First-principles data

Within r²SCAN, interstitial Br diffusion in Ta2N (P-31m, trigonal) (highest saddle point for diffusion in the (001) plane, Br coordinated by 6 Ta and 4 N) is found to have a vibrational energy ħω of Br in the fixed host (lower of two modes across the path) of 34 meV and a vibrational energy ħω of Br in the fixed host (higher of two modes across the path) of 39 meV.